Computed values

a-InGaZnO4 (cooling rate 270 K/ps), In atom (bonded to 5 O at 2.02 to 2.46 Å), defect-free, melt-quenched sample 4; LAK on r2SCAN geometries (remark: such values missed their lab check, which had only other elements; a learned potential made the glass); ¹¹⁵In NMR quadrupolar coupling parameter C_Q: 310 MHz